First-principles data

In<sub>4</sub>PAs<sub>2</sub>Sb (space group I-42m, tetragonal), Ti<sub>In</sub>, 1 in 16
functional: r²SCAN+rVV10
remark: doubtful: it includes the strain energy of another functional's geometry
substitution energy: 0.19 eV